Task: estimate the r²SCAN result for RhIn$_{6}$ [P4/mmm] (remark: elastically unstable).
Answer: C11 84.4 GPa, C12 46.6 GPa, C13 45.8 GPa, C33 69.3 GPa, C44 -5.0 GPa and C66 14.1 GPa

Task: estimate the r2SCAN+U result for MgCoRuO$_{6}$ [P-31c].
Answer: C11 296 GPa, C12 118 GPa, C13 88.9 GPa, C33 157 GPa, C44 73.1 GPa and C15 -1.5 GPa

Q: What does r2SCAN+U give for SrMoF$_{5}$ [C2/c]?
A: The C11 is 155 GPa, the C12 is 16.5 GPa, the C13 is 51.1 GPa, the C22 is 118 GPa, the C23 is 49.9 GPa and the C33 is 100 GPa.

Task: estimate the r2SCAN+U result for CrTa$_{2}$O$_{5}$N [P2$_{1}$].
Answer: C46 3.6 GPa

Q: What does r²SCAN give for Ti$_{3}$W(PO$_{4}$)$_{6}$ [R3]?
A: The C15 is -2.0 GPa.

Q: What does r²SCAN give for GaPOSe$_{3}$ [P1]?
A: The C11 is 46.6 GPa, the C12 is 3.7 GPa, the C13 is 25.0 GPa, the C22 is 40.3 GPa, the C23 is 22.4 GPa and the C33 is 47.8 GPa.

Task: estimate the r²SCAN result for Ba3CaGe2 [Ibam].
Answer: C44 8.8 GPa, C55 19.8 GPa and C66 15.1 GPa

Q: What does r²SCAN give for Ca$_{4}$N$_{2}$Se [Cmcm]?
A: The C44 is 43.3 GPa, the C55 is 33.5 GPa and the C66 is 36.6 GPa.